DFT results

gaseous Mo(tBu)Cl5, name: (tert-butyl)pentachloromolybdenum by ωB97X-D3(BJ) (remark: the neutral has a lower form) => Mo-C distance (center to ligand) 2.283 Å, shortest Mo-Cl distance (center to ligand) 2.246 Å, longest Mo-Cl distance (center to ligand) 2.359 Å, smallest C-Mo-Cl angle 75 degrees, largest C-Mo-Cl angle 153 degrees, smallest Cl-Mo-Cl angle 78 degrees
Cl-terminated Si(001)-(2×1), band of the antisymmetric Si-Cl stretch of Cl bonded to Si (2 modes per cell) at the reacting site after the step SiCl2(g) + Cl* → SiCl3* (at a surface Ge atom next to Ge), 2.4 nm² cell by DFT-PBEsol (remark: not checked against measurements; the product may have lower forms; rough, from few k-points) => infrared intensity (per cell, summed over both in-plane directions) 240 km/mol
As in place of one Si atom 1.4 Å below the Si-terminated NiSi2(111) surface by BEEF-vdW on rescaled rev-vdW-DF2 geometries (remark: the same calculation in rev-vdW-DF2 missed its lab check on pure metals) => substitution energy (As taken from gaseous AsH3 minus 3/2 H2, Si returned to solid Si) 0.31 eV, segregation energy (from the like site 4.6 Å deep, negative if this site is favored) 0.19 eV
aqueous species WO₂(C₄H₄O₆)(OH)⁻, distorted octahedral, singlet, ligand bound by 1 alcohol O and 2 carboxyl O, protonated at alcohol O and carboxyl O; ligand, in any protonation state: L-tartrate by B3LYP-D4/C-PCM with no outer waters => O-H bond length of the most positive H 0.980 Å, zero-point energy 294.9 kJ/mol, coordination number of W 6
(101̄4) MgCl₂, reaction Mg(CH3CN)* + CH3CN(g) → Mg(CH3CN)2* at a top Mg atom (originally bonded to 5 Cl), 1.56 nm² cell by rev-vdW-DF2//r2SCAN+rVV10 (remark: not checked against measurements; a state may be metastable) => reaction energy of the ligand's uptake -0.51 eV
Cd-doped m-HfO₂ (P21/c), 6.25 cat% Cd, with 3.12% compensating O vacancies, stress-free, one quasi-random Hf30Cd2O62 cell by r2SCAN+rVV10 => mean Born effective charge of Cd 2.44 e, mean Born effective charge of Hf 5.09 e, mean Born effective charge of O -2.54 e
3C-SiC [F4̄3m], C-site Pt, charge +2 by r2SCAN + T-matrix (remark: not checked against measurements; the defect's scattering is probably a little low; a weak resonance can come from the cell's size) => resonant phonon-scattering frequency 2.7 THz
amorphous InGaZnO4 with 6.9 OH per nm², reaction O-H* + O-AlCl2* → (O)2AlCl* + HCl (later ligand exchange; following O-H* + AlCl3 → O-AlCl2* + HCl; the grafted Al is bonded to one O and one OH of the surface), 1.16 nm² cell by RPBE//r2SCAN+rVV10 (remark: not checked against measurements; may be largely strain; one patch of a glass that a learned potential made; other bonds change too) => reaction energy (to the separated products) 1.27 eV